First-principles data

With PBEsol on HSE06 geometries, we obtain for a vacancy on the oxygen sublattice in theta-aluminium oxide (charge -1, spin 1/2, on the O site with 3 Al at a mean 1.79 Å, about Cs symmetry) a spin population summed over all Al atoms of 0.63 electrons and a spin population summed over all O atoms of 0.37 electrons.